We ran the study of a defect (r2SCAN, against HSE06's band edges) on interstitial H in InAl3Sb4 in Pmc21 and found that its energy of formation of the defect with the Fermi energy at the gap centre, in the growth limit that favours it is 1.57 eV. We ran the study of a defect (r2SCAN+rVV10, against HSE06's band edges, with one trapped carrier's self-interaction removed) on Cl on S's site in Ag12Ti5SnS18 in C2221 and found that its energy of formation of the defect with the Fermi energy at the gap centre, in the growth limit that favours it is 0.29 eV. When interstitial H in Sc2Mo3O12 in R-3c is calculated with the study of a defect (r2SCAN, against HSE06's band edges), the energy of formation of the defect with the Fermi energy at the gap centre, in the growth limit that favours it is 0.26 eV. When an Ag<sub>i</sub> center in BaLa<sub>2</sub>Al<sub>2</sub>TiO<sub>9</sub> in No. 158 is calculated with the study of a defect (r2SCAN, against HSE06's band edges), the energy of formation of the defect with the Fermi energy at the gap centre, in the growth limit that favours it is 6.89 eV and the silver interstitial defect formation energy relative to the pure element, with the Fermi level at midgap is 6.89 eV. When Na on Zn's site in Cs8Zn11GeS16 in P1 is calculated with the study of a defect (r2SCAN, against HSE06's band edges, with one trapped carrier's self-interaction removed), the energy of formation of the defect with the Fermi energy at the gap centre, in the growth limit that favours it is -0.18 eV. When a Zn<sub>Cu</sub> center in CuGaHfS<sub>4</sub> in No. 91 is calculated with the study of a defect (r2SCAN, against HSE06's band edges), the energy of formation of the defect with the Fermi energy at the gap centre, in the growth limit that favours it is -0.31 eV. When a N<sub>O</sub> center in BeAl<sub>2</sub>O<sub>4</sub> (beryllium aluminate) in No. 74 is calculated with the study of a defect (r2SCAN, against HSE06's band edges), the energy of formation of the defect with the Fermi energy at the gap centre, in the growth limit that favours it is 1.92 eV. When a V<sub>Te</sub> center in NaLi<sub>2</sub>Al<sub>3</sub>Sb<sub>2</sub>Te<sub>2</sub>Br<sub>2</sub> in No. 115 is calculated with the study of a defect (r2SCAN+rVV10, against HSE06's band edges), the energy of formation of the defect with the Fermi energy at the gap centre, in the growth limit that favours it is 2.30 eV.